Simulation summary

one-shot HSE06 on r2SCAN+rVV10 orbitals and geometries predicts that an unsupported 5-cation-layer ZrO₂ (111) slab cleaved from the monoclinic P21/c phase (1 NH₃(ads) per side per cell, cell area 49 Å²) (remark: not checked against measurements; sensitive to the arrangement of H) has an ionization potential change ΔI compared with the bare slab (bulk valence band top to vacuum level, both faces averaged) of -1.14 eV.

one-shot HSE06 on r2SCAN+rVV10 orbitals and geometries predicts that an unsupported (100) nanosheet comprising 6 cationic layers of orthorhombic Pca21-HfO₂ (P ∥ c, 1 × (O → NH) per face, 25 Å² cell) (remark: not checked against measurements; sensitive to the arrangement of H) has an ionization potential change ΔI compared with the bare slab (bulk valence band top to vacuum level, both faces averaged) of -1.12 eV.